First-principles data

DFT-r2SCAN predicts that the (10-14) surface of Hf4InGaC2 [R3m] has a surface formation energy of 1.66 J/m².
r²SCAN+rVV10 predicts that ordered PbSe0.5S0.5 [R-3m] has a modulus of rigidity of 32 GPa and an elastic modulus of 80 GPa.
r²SCAN+rVV10 gives InCsSb4 [C2] (temperature: 300) a κL along the highest-κ direction at 300 K (r2SCAN, BTE) of 1.28 W/m·K, a mean κ_lat at 300 K with no phonon–isotope scattering (r2SCAN phonon BTE) of 0.84 W/m·K, a fractional four-phonon contribution to the inverse lifetime of heat-carrying phonons at 300 K from Boltzmann transport theory at the r2SCAN level of 11.9 %, a thermal-conductivity-weighted median phonon mean free path at 300 K from r2SCAN BTE calculations of 16.9 nm, a κph,a (300 K, r2SCAN BTE) of 1.28 W/m·K and a κL along b at 300 K (r2SCAN, phonon BTE) of 0.83 W/m·K.
DFT-HSE06 predicts that IrB [F-43m] has a volume per atom of 12.7 A^3/atom.
DFT-r2SCAN predicts that HfMgY2O6 [P2_1/c] has a modulus of rigidity of 83 GPa and an elastic modulus of 213 GPa.
AMSET without the carriers' screening of phonons (r²SCAN's bands fitted to HSE06's, with spin-orbit coupling) gives SnGeS2 [R3m] (temperature: 900, bands: hse06, carriers: holes, doping: 19) a relative contribution of polar optical phonons to hole scattering in the pure crystal at 900 K of 46 %, an intrinsic hole–polar-phonon scattering rate at 900 K of 283.9 per ps, a p-type conductivity at p = 10¹⁹ cm⁻³ and 900 K (AMSET) of 6 S/cm and an AMSET thermopower at 900 K for 10¹⁹ cm⁻³ hole doping of 486 uV/K.
DFT-r2SCAN predicts that Al4MgSiP6 [C222] has a volume per atom of 20.6 A^3/atom.
DFT-r2SCAN predicts that InLiSeS [F-43m] has a r2SCAN-calculated ε_inf of 6.79.
DFT-r2SCAN predicts that ordered Sc0.25Ga0.75N [Cm] has a volume per atom of 12.2 A^3/atom.
Boltzmann equation in PET-MAD, on a structure that the potential relaxed and DFT didn't gives Al6Ba4O12Te [I-43m] (temperature: 300) an average phonon thermal conductivity at 300 K from Boltzmann transport with an ML potential of 3.41 W/m·K, a κph at 300 K along the most thermally conductive direction, from the BTE using a machine learning potential (MLP) of 3.41 W/m·K, a lattice thermal conductivity along the least conductive direction at 300 K (BTE, machine-learned potential) of 3.41 W/m·K, a MLIP-based Boltzmann-transport lattice thermal conductivity anisotropy (highest/lowest direction) at 300 K of 1.00, a mean lattice contribution to the thermal conductivity at 300 K with all elements monoisotopic (Boltzmann equation, machine-learnt potential) of 3.43 W/m·K and a MLIP-BTE average phonon linewidth normalized by frequency at 300 K of 1.60 %.
r²SCAN+U predicts that tetragonal SnTiO3 has a modulus of rigidity of 41 GPa and an elastic modulus of 104 GPa.
DFT-r2SCAN gives ZrBa3S5 [P4/mmm] an ion-clamped dielectric constant of 5.88.
r²SCAN+U gives V4SnGa2O10F2 [Cm] a volume per atom of 13.4 A^3/atom.
r²SCAN+rVV10 gives SnPrKTe3 [P3m1] (remark: 4f levels left out) a theoretical bandgap of 1.05 eV.
r²SCAN+rVV10 gives LiAsSe2 [P21/c] a total magnetic moment per atom of 0.00 μ_B/atom.
r²SCAN, with independent particles predicts that Ta2MgN3 [P6_3/mcm] has an extinction coefficient k of the film at 248 nm of 1.30 and a film RI at 248 nm of 2.80.